First-principles data

compound & system & method & remark & decadic logarithm of the forward rate coefficient in s⁻¹ at 200 °C & decadic logarithm of the forward rate coefficient in s⁻¹ at 300 °C & decadic logarithm of the forward rate coefficient in s⁻¹ at 400 °C & 300 °C reverse rate constant per site at unit coverages, log10(k/s⁻¹) \\
\hline
reaction NiO(iPr-dad)* → Ni(iPr-dad)* + O* on Ni(111) & iPr-dad: 1,4-diisopropyl-1,4-diazabutadiene & harmonic transition-state theory on optB88-vdW//rev-vdW-DF2 & the same calculation in rev-vdW-DF2 missed its lab check on barriers; the saddle has no imaginary mode on a rigid slab & 8.1 & 8.9 & 9.5 & 11.2 \\